{"compound": "In3SeF7", "system": "Cl_F center (site 1 of 3) in a sheet, substituted fraction x = 1/21", "method": "HSE06 hybrid DFT", "remark": "doubtful", "E_vac − E_VBM [eV]": 8.3}